Computed values

We ran r²SCAN on Mg<sub>2</sub>ThN<sub>2</sub> [P-3m1] and found that its theoretical density is 7.36 g/cm3, its E<sub>hull</sub> (compound itself excluded from the hull) is 272 meV/atom, its cohesive energy per atom is 4.68 eV atom⁻¹ and its electronic density of states at the Fermi level N(E<sub>F</sub>) is 0.23 per eV per atom.
We ran r²SCAN on NdBeSi [P63/mmc] and found that its theoretical density is 5.20 g/cm3, its E<sub>hull</sub> (compound itself excluded from the hull) is -38 meV/atom and its electronic density of states at the Fermi level N(E<sub>F</sub>) is 0.51 per eV per atom.
When Zn<sub>2</sub>B<sub>3</sub>O<sub>6</sub> [I-43m] is calculated with r²SCAN, the theoretical density is 4.39 g/cm3, the E<sub>hull</sub> (compound itself excluded from the hull) is 28 meV/atom and the cohesive energy per atom is 5.72 eV atom⁻¹.
When NaLaBe<sub>4</sub>N<sub>4</sub> [I422] is calculated with r²SCAN, the theoretical density is 3.82 g/cm3, the E<sub>hull</sub> (compound itself excluded from the hull) is 3 meV/atom and the cohesive energy per atom is 5.07 eV atom⁻¹.
When Ag<sub>2</sub>HgI<sub>4</sub> [I-4] is calculated with r²SCAN, the theoretical density is 5.74 g/cm3 and the cohesive energy per atom is 1.93 eV atom⁻¹. Measurements on it find a density of 6.02 g/cm³.
We ran r²SCAN+rVV10 on ThSnF<sub>6</sub> [P2<sub>1</sub>/m] and found that its theoretical density is 6.90 g/cm3, its E<sub>hull</sub> (compound itself excluded from the hull) is -4 meV/atom and its cohesive energy per atom is 5.59 eV atom⁻¹.
We ran r²SCAN on DyNiGe<sub>2</sub> [Cmcm] and found that its theoretical density is 8.72 g/cm3, its E<sub>hull</sub> (compound itself excluded from the hull) is -16 meV/atom and its electronic density of states at the Fermi level N(E<sub>F</sub>) is 0.38 per eV per atom.
We ran r²SCAN on Ac<sub>2</sub>Pt [Fd-3m] and found that its theoretical density is 9.07 g/cm3, its E<sub>hull</sub> (compound itself excluded from the hull) is 18 meV/atom, its cohesive energy per atom is 5.12 eV atom⁻¹ and its electronic density of states at the Fermi level N(E<sub>F</sub>) is 1.14 per eV per atom.
When Zr<sub>5</sub>Te<sub>4</sub> [I4/m] is calculated with r²SCAN+rVV10, the theoretical density is 7.12 g/cm3, the E<sub>hull</sub> (compound itself excluded from the hull) is -7 meV/atom, the cohesive energy per atom is 5.42 eV atom⁻¹ and the electronic density of states at the Fermi level N(E<sub>F</sub>) is 0.62 per eV per atom.
When CsCu<sub>3</sub>O<sub>2</sub> [P2<sub>1</sub>/m] is calculated with r²SCAN+rVV10, the theoretical density is 4.67 g/cm3, the E<sub>hull</sub> (compound itself excluded from the hull) is 74 meV/atom and the cohesive energy per atom is 3.89 eV atom⁻¹.
When Ca2ErH3 [P3m1] is calculated with r²SCAN, the theoretical density is 3.69 g/cm3, the E<sub>hull</sub> (compound itself excluded from the hull) is 75 meV/atom and the electronic density of states at the Fermi level N(E<sub>F</sub>) is 0.13 per eV per atom.
We ran GGA-PBE on SrCe<sub>4</sub>Rh<sub>5</sub> [Cmcm] and found that its theoretical density is 8.39 g/cm3, its E<sub>hull</sub> (compound itself excluded from the hull) is 16 meV/atom, its cohesive energy per atom is 5.42 eV atom⁻¹ and its electronic density of states at the Fermi level N(E<sub>F</sub>) is 1.52 per eV per atom.
When Hg2CrO4 [P2/c] is calculated with r²SCAN+rVV10, the theoretical density is 7.00 g/cm3, the E<sub>hull</sub> (compound itself excluded from the hull) is 30 meV/atom and the cohesive energy per atom is 3.59 eV atom⁻¹.
When NaCl-type PaAs is calculated with GGA-PBE, the theoretical density is 10.47 g/cm3, the E<sub>hull</sub> (compound itself excluded from the hull) is -152 meV/atom, the cohesive energy per atom is 6.03 eV atom⁻¹ and the electronic density of states at the Fermi level N(E<sub>F</sub>) is 1.09 per eV per atom.
We ran r²SCAN on YCoSn [Pnma] (without spin polarization) and found that its theoretical density is 7.34 g/cm3, its cohesive energy per atom is 4.46 eV atom⁻¹ and its electronic density of states at the Fermi level N(E<sub>F</sub>) is 0.626 per eV per atom.
When ScHfF<sub>7</sub> [Cmmm] is calculated with r²SCAN, the theoretical density is 4.77 g/cm3 and the cohesive energy per atom is 5.96 eV atom⁻¹.
We ran r²SCAN+rVV10 on Ba<sub>2</sub>Pt [Fm-3m] and found that its theoretical density is 7.13 g/cm3, its E<sub>hull</sub> (compound itself excluded from the hull) is 7 meV/atom, its cohesive energy per atom is 4.19 eV atom⁻¹ and its electronic density of states at the Fermi level N(E<sub>F</sub>) is 0.57 per eV per atom.
When Sc<sub>4</sub>MgNi<sub>2</sub>Pd<sub>2</sub> [I4/mmm] is calculated with r²SCAN, the theoretical density is 5.68 g/cm3, the E<sub>hull</sub> (compound itself excluded from the hull) is 49 meV/atom, the cohesive energy per atom is 4.49 eV atom⁻¹ and the electronic density of states at the Fermi level N(E<sub>F</sub>) is 0.66 per eV per atom.
When NaSbCl2F4 [P-1, triclinic] is calculated with r²SCAN+rVV10, the theoretical density is 3.04 g/cm3 and the cohesive energy per atom is 3.50 eV atom⁻¹.
We ran r²SCAN on Bi<sub>2</sub>MgTiO<sub>6</sub> [R3] and found that its theoretical density is 7.72 g/cm3, its E<sub>hull</sub> (compound itself excluded from the hull) is 14 meV/atom and its cohesive energy per atom is 5.05 eV atom⁻¹.
When rocksalt ScN is calculated with GGA-PBE, the theoretical density is 4.27 g/cm3, the E<sub>hull</sub> (compound itself excluded from the hull) is -238 meV/atom, the cohesive energy per atom is 6.60 eV atom⁻¹ and the electronic density of states at the Fermi level N(E<sub>F</sub>) is 0.01 per eV per atom. Experimentally, it has a density of 4.21 g/cm³ (B1) and a cohesive energy of 6.7 eV per atom (rock-salt).
We ran r²SCAN+rVV10 on Cu<sub>3</sub>PSe<sub>2</sub>S<sub>2</sub> [Pmn2<sub>1</sub>] and found that its theoretical density is 4.99 g/cm3, its E<sub>hull</sub> (compound itself excluded from the hull) is 19 meV/atom and its cohesive energy per atom is 3.71 eV atom⁻¹.
We ran optB86b-vdW on Cu<sub>2</sub>CdI<sub>4</sub> [I-42m] and found that its theoretical density is 5.50 g/cm3 and its E<sub>hull</sub> (compound itself excluded from the hull) is 24 meV/atom.
We ran r²SCAN on Pb<sub>3</sub>ZnGe<sub>3</sub>Si<sub>2</sub>O<sub>14</sub> [P321] and found that its theoretical density is 6.48 g/cm3, its E<sub>hull</sub> (compound itself excluded from the hull) is 33 meV/atom and its cohesive energy per atom is 5.05 eV atom⁻¹.
We ran r²SCAN on K2Si4O9 [P63/m] and found that its theoretical density is 3.07 g/cm3, its E<sub>hull</sub> (compound itself excluded from the hull) is -6 meV/atom and its cohesive energy per atom is 5.93 eV atom⁻¹. Measurements on K2Si4O9 (phase not stated) find a density of 2.335 g/cm³.
When GdOCl [R-3m] is calculated with r²SCAN, the theoretical density is 5.58 g/cm3, the E<sub>hull</sub> (compound itself excluded from the hull) is 21 meV/atom and the cohesive energy per atom is 6.08 eV atom⁻¹.
When BaGeSi<sub>3</sub>O<sub>9</sub> [P-6c2] is calculated with r²SCAN, the theoretical density is 4.03 g/cm3, the E<sub>hull</sub> (compound itself excluded from the hull) is -17 meV/atom and the cohesive energy per atom is 6.12 eV atom⁻¹.
We ran r²SCAN on Rb<sub>2</sub>Cu<sub>9</sub>S<sub>6</sub> [Pm] (without spin polarization) and found that its theoretical density is 4.89 g/cm3, its cohesive energy per atom is 3.68 eV atom⁻¹ and its electronic density of states at the Fermi level N(E<sub>F</sub>) is 0.199 per eV per atom.
When Cd<sub>3</sub>SiO<sub>5</sub> [P4/nmm] is calculated with r²SCAN, the theoretical density is 6.35 g/cm3, the E<sub>hull</sub> (compound itself excluded from the hull) is 1 meV/atom and the cohesive energy per atom is 4.34 eV atom⁻¹.
We ran r²SCAN on TiMnIrSi [F-43m] and found that its theoretical density is 10.55 g/cm3 and its cohesive energy per atom is 5.66 eV atom⁻¹.
When VO(AsO<sub>4</sub>) [P4/n] is calculated with r²SCAN+rVV10, the theoretical density is 4.17 g/cm3, the E<sub>hull</sub> (compound itself excluded from the hull) is 8 meV/atom and the cohesive energy per atom is 5.07 eV atom⁻¹.
We ran r²SCAN+U on CaNiTeO<sub>6</sub> [P312] and found that its theoretical density is 4.89 g/cm3 and its E<sub>hull</sub> (compound itself excluded from the hull) is 8 meV/atom.